Calculated properties

- TlTiSbO6 [P312]: HSE06 enthalpy of formation -1.8 eV atom⁻¹
- Li3Al2 [R-3m]: optB86b-vdW enthalpy of formation -0.2 eV atom⁻¹
- Ti3Co5 [Im-3m]: r2SCAN enthalpy of formation -0.2 eV atom⁻¹
- Y3Ge3Si2 [P-62m]: r2SCAN enthalpy of formation -0.7 eV atom⁻¹
- K3In4Bi4 [Immm]: r2SCAN+rVV10 enthalpy of formation -0.3 eV atom⁻¹
- SmCrB4 [Pbam]: r2SCAN enthalpy of formation -0.6 eV atom⁻¹
- LiVO3 [R3c]: r2SCAN enthalpy of formation -2.5 eV atom⁻¹
- Mg3Mo2O7 [Cc]: r2SCAN+U enthalpy of formation -2.5 eV atom⁻¹
- BiScTe3 [R3m]: rev-vdW-DF2 enthalpy of formation -0.7 eV atom⁻¹
- Sr2PbO4-type Cd2SnO4: r2SCANh enthalpy of formation -1.5 eV atom⁻¹
- BaGaF5 [P2_12_12_1]: r2SCAN enthalpy of formation -3.5 eV atom⁻¹
- HoFe2Ge2 [I4/mmm]: r2SCAN enthalpy of formation -0.5 eV atom⁻¹
- Y6PtS5 [C2/m]: r2SCAN enthalpy of formation -2.1 eV atom⁻¹
- hexagonal Co2Ge [P6_3/mmc]: r2SCAN+rVV10 enthalpy of formation 0.0 eV atom⁻¹
- ZrGeO4 [Cmmm]: r2SCAN enthalpy of formation -2.7 eV atom⁻¹
- Zr4N [P-3m1]: r2SCAN enthalpy of formation -0.8 eV atom⁻¹
- Ti5Al2Sn [I4/mmm]: r2SCAN enthalpy of formation -0.4 eV atom⁻¹
- Li2Ba3Pb5 [Immm]: r2SCAN enthalpy of formation -0.5 eV atom⁻¹
- Y2ScN3 [Immm]: HSE06 enthalpy of formation -1.8 eV atom⁻¹
- LaRu2C2 [Fddd]: r2SCAN enthalpy of formation -0.2 eV atom⁻¹
- Ra3ZnO4 [R-3c]: r2SCAN enthalpy of formation -2.4 eV atom⁻¹
- MgP2 [Pna21]: r2SCAN enthalpy of formation -0.5 eV atom⁻¹
- AgMn4Se8 [F-43m]: r2SCAN enthalpy of formation -0.6 eV atom⁻¹
- LaNi4Rh [Cmmm]: r2SCAN enthalpy of formation -0.3 eV atom⁻¹
- Y3Zn4Si4 [Immm]: r2SCAN enthalpy of formation -0.5 eV atom⁻¹
- Ca2La2MgTi3O12 [P1]: r2SCAN enthalpy of formation -3.5 eV atom⁻¹
- PdCd2In [F-43m]: r2SCAN enthalpy of formation -0.2 eV atom⁻¹
- Hg4BeS5 [I-4]: r2SCAN+rVV10 enthalpy of formation -0.4 eV atom⁻¹
- Sc4GeTe3 [Cmmm]: r2SCAN enthalpy of formation -1.3 eV atom⁻¹
- VBO4 [C2221]: r2SCAN enthalpy of formation -2.5 eV atom⁻¹
- gahnite (ZnAl2O4): r2SCAN enthalpy of formation -2.9 eV atom⁻¹; vs expt.: formation enthalpy -2071.1 kJ/mol (cubic, 298 K)
- Ti3W2O12 [Pbcn]: HSE06 enthalpy of formation -2.6 eV atom⁻¹